Formula & Symmetry & Case & Theory & Remark & Result \\
\hline
tantalum niobium carbide (TaNbC₂) & R3̄m, #166 & - & GGA-PBEsol & - & atomic volume 11.0 A^3/atom \\
lanthanum rhodium germanide (LaRhGe₃) & I4mm, #107 & - & PET-OMat-S (machine-learned potential) & - & E_f -0.76 eV per atom \\
Zn2STe & P3m1 & - & GGA-PBEsol & doubtful: the gap is so narrow that the bands may be inverted & hole effective mass (harmonic mean over directions) 0.217 m₀ \\
aluminium nitride & - & -1% biaxial strain in the (0001) plane & LDA & - & m_e* 0.32 m₀ \\
AlB2 & P6/mmm & - & GGA-PBEsol & - & density of states within about 0.4 eV of the Fermi energy 0.129 states/eV per atom; highest Gamma-point phonon wavenumber of the calculated cell 975.8 cm⁻¹ \\
Na₂ClF & P4/mmm, #123 & - & PBE+D3(BJ) & doubtful: the cell and its end members may not have kept one structure & mixing energy relative to NaCl and NaF in the Fm3̄m structure 131.1 meV per atom \\
titanium indium germanide (Ti₂InGe) & P6₃/mmc, #194 & - & PW91 & - & density of states within about 0.2 eV of the Fermi energy 0.623 states/eV per atom \\
NaCl-type hafnium monocarbide & - & +1.5% shear strain between [001] and [110] & PET-MAD-S 1.6 (machine-learned potential) & - & strain energy 1.346 meV per atom; σ_shear 2.337 GPa \\